{"formula": "Al2 P1 Sb1", "sg": "P4̄m2, No. 115", "case": "-1.2% axial strain in the [110] direction", "xc": "PBE0", "calculated band gap [eV]": 1.79}
{"formula": "K1 La1 Te2", "sg": "R3̄m, No. 166", "xc": "DFT-PBEsol", "calculated band gap [eV]": 1.53}
{"formula": "Ga1 N3 Sc2", "sg": "I4/mmm, No. 139", "xc": "DFT-PBEsol", "calculated band gap [eV]": 0.34}
{"formula": "xenotime-type LuAsO₄", "case": "lattice fixed to that of LuVO₄", "xc": "PBE0", "calculated band gap [eV]": 6.42}
{"formula": "As1 Ca6 I3 P2", "sg": "C2/m, No. 12", "xc": "HSE06@PBE", "calculated band gap [eV]": 2.36}
{"formula": "cubic Li₃Sb", "xc": "GW (G0W0 from PBE)", "calculated band gap [eV]": 1.37, "experiment": "band gap 1.25 eV (β)"}
{"formula": "Se1 Te1 Zn2", "sg": "P4̄m2, No. 115", "xc": "DFT-PBEsol", "calculated band gap [eV]": 0.91, "experiment": "ZnSe0.5Te0.5 (alloy, F-43m): band gap 2.3 eV"}
{"formula": "NbRuSb", "sg": "F-43m", "case": "on the lattice of NbFeSb", "xc": "B3LYP", "calculated band gap [eV]": 1.26}
{"formula": "epsilon-TiH2", "sg": "I4/mmm", "case": "at 5 GPa", "xc": "DFT-PBE", "calculated band gap [eV]": 0.00, "experiment": "TiH2 (phase not stated) at ambient pressure: band gap 0 eV (a metal, no gap)"}
{"formula": "Li8 O1 Se3", "sg": "Pm3̄m, No. 221", "xc": "HSE06+D3(BJ)", "calculated band gap [eV]": 3.42}
{"formula": "Cd2 S1 Se1", "sg": "P4̄m2, No. 115", "case": "under biaxial strain of -2.4% in the (001) plane, other dimensions fixed", "xc": "HSE06@PBE", "calculated band gap [eV]": 1.72}
{"formula": "Al1 Li1 Si1", "sg": "F4̄3m, No. 216", "case": "under biaxial strain of -1% in the (110) plane", "xc": "hybrid DFT (HSE06)", "calculated band gap [eV]": 0.40}
{"formula": "Mg3 O4 Zn1", "sg": "I4/mmm, No. 139", "case": "under biaxial strain of +1.2% in the (001) plane", "xc": "DFT-PBEsol", "calculated band gap [eV]": 2.51}
{"formula": "F3 Ir1", "sg": "R3̄c, No. 167", "xc": "HSE06@PBE", "calculated band gap [eV]": 2.99}
{"formula": "Ca2 P2 Zn1", "sg": "I4/mmm, No. 139", "xc": "HSE06@PBE", "calculated band gap [eV]": 1.11}
{"formula": "Al1 Ga1 N2", "sg": "R3̄m, No. 166", "case": "+1.6% axial strain in the [0001] direction", "xc": "GW (G0W0 from PBE)", "calculated band gap [eV]": 3.45}